Simulation summary

## Nb4GaTe6Se2 in Imm2, No. 44, neutral antisite Te on the Se sublattice, 26-atom host supercell, chemical potentials taken from the elemental phases
HSE06 hybrid DFT results
remark: doubtful: it includes the strain energy of another functional's geometry
energy of formation: 0.77 eV